We ran r²SCAN on hexagonal ScZnGa (P-6m2) and found that its ε′(633 nm) is -0.13 and its imaginary relative permittivity (2nk) at 633 nm is 14.